α-Al2O3, N_O–Y_Al center, charge 0, spin 1/2, about C1 symmetry, nucleus: O with 4 Al at 1.86 to 1.98 Å, 2.63 Å from the atom with the most spin; DD-PBE0 on HSE06 geometries; isotropic ¹⁷O HFCC: -13.7 MHz; ¹⁷O dipolar hyperfine coupling T (A∥ = a_iso + 2T): -5.21 MHz; ¹⁷O quadrupole coupling constant: 2.29 MHz; N↑ − N↓ in the atom's Voronoi cell: 0.029 electrons
monoclinic HfO2 (P2_1/c), Mg_Hf–Nb_Hf center, charge -2, spin 1/2, about C1 symmetry, nucleus: O with 1 Nb at 2.04 Å and 2 Hf at 2.04 to 2.14 Å, 2.04 Å from the atom with the most spin; HSE06; isotropic ¹⁷O HFCC: 2.60 MHz; ¹⁷O dipolar hyperfine coupling T (A∥ = a_iso + 2T): -3.59 MHz; ¹⁷O quadrupole coupling constant: -1.49 MHz; nuclear quadrupole coupling asymmetry η: 0.75; N↑ − N↓ in the atom's Voronoi cell: 0.029 electrons; local p-channel spin population (PAW-sphere projection): 0.005 electrons
MgO, B_Mg–F_O center, charge +1, spin 1/2, about Cs symmetry, nucleus: O with 1 B at 1.53 Å and 5 Mg at 2.09 to 2.40 Å, 1.53 Å from the atom with the most spin, mean of 2 alike; DD-PBE0 on HSE06 geometries; isotropic ¹⁷O HFCC: -68.3 MHz; ¹⁷O dipolar hyperfine coupling T (A∥ = a_iso + 2T): -7.61 MHz; ¹⁷O quadrupole coupling constant: -4.26 MHz; N↑ − N↓ in the atom's Voronoi cell: 0.053 electrons
rutile GeO2 (P4_2/mnm), Sb_Ge–V_Ge center, charge -2, spin 1/2, about C1 symmetry, nucleus: O with 2 Ge at 1.91 Å, with the most spin; r²SCAN on HSE06 geometries (remark: in a test radical the isotropic part was over 25% off the all-electron value); isotropic ¹⁷O HFCC: -103 MHz; ¹⁷O dipolar hyperfine coupling T (A∥ = a_iso + 2T): -122 MHz
beta-Ga2O3, Hf_Ga–V_Ga center, charge 0, spin 1, on the Ga site with 4 O at a mean 1.84 Å and the Ga site with 4 O at a mean 1.84 Å, about C2h symmetry, nucleus: O with 2 Ga at 1.98 to 1.99 Å, with the most spin, mean of 2 alike; HSE06; isotropic ¹⁷O HFCC: -22.9 MHz; ¹⁷O dipolar hyperfine coupling T (A∥ = a_iso + 2T): -67.9 MHz; ¹⁷O quadrupole coupling constant: -14.8 MHz; nuclear quadrupole coupling asymmetry η: 0.29; N↑ − N↓ in the atom's Voronoi cell: 0.939 electrons; integrated s spin density inside the atomic PAW sphere: 0.013 electrons
cubic Y2O3 (Ia-3), Ge_Y center, charge 0, spin 1/2, on the Y site with 6 O at a mean 2.28 Å, about C3 symmetry, nucleus: O with 1 Ge at 1.89 Å and 3 Y at 2.35 to 2.46 Å, 1.89 Å from the atom with the most spin, mean of 3 alike; HSE06 (remark: this charge is never the stable one); isotropic ¹⁷O HFCC: -52.0 MHz; ¹⁷O dipolar hyperfine coupling T (A∥ = a_iso + 2T): -13.7 MHz; ¹⁷O quadrupole coupling constant: -4.97 MHz; nuclear quadrupole coupling asymmetry η: 0.20; N↑ − N↓ in the atom's Voronoi cell: 0.086 electrons; integrated s spin density inside the atomic PAW sphere: 0.006 electrons
baddeleyite (ZrO2), Pt_Zr center, charge -3, spin 1/2, about C1 symmetry, nucleus: O with 4 Zr at 2.10 to 2.30 Å, 4.63 Å from the atom with the most spin; HSE06 (remark: this charge is never the stable one); isotropic ¹⁷O HFCC: -4.36 MHz; ¹⁷O dipolar hyperfine coupling T (A∥ = a_iso + 2T): -1.11 MHz; ¹⁷O quadrupole coupling constant: -0.76 MHz; nuclear quadrupole coupling asymmetry η: 0.21; N↑ − N↓ in the atom's Voronoi cell: 0.008 electrons; integrated s spin density inside the atomic PAW sphere: 0.001 electrons
rutile TiO2, W_Ti center, charge 0, spin 1, about Cs symmetry, nucleus: O with 2 Ti at 1.96 to 2.02 Å and 1 W at 1.98 Å, 3.47 Å from the atom with the most spin, mean of 2 alike; r²SCAN on HSE06 geometries (remark: in a test radical the isotropic part was over 25% off the all-electron value); isotropic ¹⁷O HFCC: -1.37 MHz; ¹⁷O dipolar hyperfine coupling T (A∥ = a_iso + 2T): -2.72 MHz
quartz (SiO2) (P3_221), Hf_Si–S_O center, charge -1, spin 1/2, about C1 symmetry, nucleus: O with 1 Si at 1.59 Å and 1 Hf at 1.94 Å, 1.94 Å from the atom with the most spin; PBEsol on HSE06 geometries (remark: this charge is never the stable one); isotropic ¹⁷O HFCC: -13.3 MHz; ¹⁷O dipolar hyperfine coupling T (A∥ = a_iso + 2T): -1.39 MHz; ¹⁷O quadrupole coupling constant: -2.67 MHz; N↑ − N↓ in the atom's Voronoi cell: 0.017 electrons
HfZrO4 (Pc), Al_Hf–Ti_Hf center, polar orthorhombic phase, Hf and Zr in alternate (001) planes, charge -2, spin 1/2, about C1 symmetry, nucleus: O with 1 Hf at 2.00 Å, 1 Zr at 2.10 Å and 1 Ti at 2.13 Å, 2.13 Å from the atom with the most spin; r²SCAN on HSE06 geometries (remark: in a test radical the isotropic part was over 25% off the all-electron value); isotropic ¹⁷O HFCC: -2.14 MHz; ¹⁷O dipolar hyperfine coupling T (A∥ = a_iso + 2T): -1.91 MHz
zircon (ZrSiO4), Al_Si center, charge +1, spin 1, about C2 symmetry, nucleus: O with 1 Si at 1.63 Å and 2 Zr at 2.12 to 2.34 Å, 2.79 Å from the atom with the most spin, mean of 2 alike; r²SCAN on HSE06 geometries (remark: a lower, rearranged state exists; in a test radical the isotropic part was over 25% off the all-electron value); isotropic ¹⁷O HFCC: -3.39 MHz; ¹⁷O dipolar hyperfine coupling T (A∥ = a_iso + 2T): -3.66 MHz
rutile SnO2 (P42/mnm), Ir on Sn's site, charge +1, spin 1, about D2h symmetry, nucleus: O with 1 Ir at 1.97 Å and 2 Sn at 2.09 to 2.12 Å, 1.97 Å from the atom with the most spin, mean of 4 alike; PBEsol on HSE06 geometries; isotropic ¹⁷O HFCC: -2.53 MHz; ¹⁷O dipolar hyperfine coupling T (A∥ = a_iso + 2T): -9.78 MHz; ¹⁷O quadrupole coupling constant: 5.46 MHz; N↑ − N↓ in the atom's Voronoi cell: 0.125 electrons
sinoite (Si2N2O), B_Si–B_Si center, charge -1, spin 1/2, about C1 symmetry, nucleus: O with 1 B at 1.47 Å and 1 Si at 1.61 Å, 2.51 Å from the atom with the most spin; HSE06; isotropic ¹⁷O HFCC: -5.16 MHz; ¹⁷O dipolar hyperfine coupling T (A∥ = a_iso + 2T): -4.74 MHz; ¹⁷O quadrupole coupling constant: -6.80 MHz; nuclear quadrupole coupling asymmetry η: 0.05; N↑ − N↓ in the atom's Voronoi cell: 0.025 electrons; integrated s spin density inside the atomic PAW sphere: 0.001 electrons
HfSiO4 (I4_1/amd), Si_Hf–V_Hf center, charge -1, spin 1/2, about C1 symmetry, nucleus: O with 1 Si at 1.70 Å and 1 Hf at 2.36 Å, with the most spin; r²SCAN on HSE06 geometries (remark: in a test radical the isotropic part was over 25% off the all-electron value); isotropic ¹⁷O HFCC: -86.7 MHz; ¹⁷O dipolar hyperfine coupling T (A∥ = a_iso + 2T): -117 MHz
bixbyite In2O3, Ga_In–F_i center, charge 0, spin 1/2, on the In site with 6 O at a mean 2.18 Å, about C1 symmetry, nucleus: O with 1 Ga at 2.12 Å and 3 In at 2.16 to 2.21 Å, 2.49 Å from the atom with the most spin; HSE06; isotropic ¹⁷O HFCC: -24.1 MHz; ¹⁷O dipolar hyperfine coupling T (A∥ = a_iso + 2T): -17.4 MHz; ¹⁷O quadrupole coupling constant: -0.85 MHz; nuclear quadrupole coupling asymmetry η: 0.61; N↑ − N↓ in the atom's Voronoi cell: 0.100 electrons; integrated s spin density inside the atomic PAW sphere: 0.004 electrons
C (Fd-3m), Ge_C–O_C center, charge -1, spin 1/2, about C1 symmetry, nucleus: O with 1 C at 1.31 Å and 1 Ge at 1.71 Å, part of the defect, 1.88 Å from the atom with the most spin; PBEsol on HSE06 geometries; isotropic ¹⁷O HFCC: -170 MHz; ¹⁷O dipolar hyperfine coupling T (A∥ = a_iso + 2T): -13.3 MHz; N↑ − N↓ in the atom's Voronoi cell: 0.103 electrons
ZnO, Cu_Zn–Mg_Zn center, charge 0, spin 1/2, about C1 symmetry, nucleus: O with 4 Zn at 1.97 to 1.98 Å, 4.94 Å from the atom with the most spin; PBEsol on HSE06 geometries; isotropic ¹⁷O HFCC: -1.61 MHz; ¹⁷O dipolar hyperfine coupling T (A∥ = a_iso + 2T): -1.81 MHz; ¹⁷O quadrupole coupling constant: -0.40 MHz; N↑ − N↓ in the atom's Voronoi cell: 0.010 electrons
hexagonal La2O3, Y_La–H_i center, charge 0, spin 1/2, about Cs symmetry, nucleus: O with 4 La at 2.35 to 2.43 Å and 1 H at 2.48 Å, 2.48 Å from the atom with the most spin; PBEsol on HSE06 geometries (remark: this charge is never the stable one); isotropic ¹⁷O HFCC: -7.22 MHz; ¹⁷O dipolar hyperfine coupling T (A∥ = a_iso + 2T): -9.62 MHz; ¹⁷O quadrupole coupling constant: -0.39 MHz; N↑ − N↓ in the atom's Voronoi cell: 0.059 electrons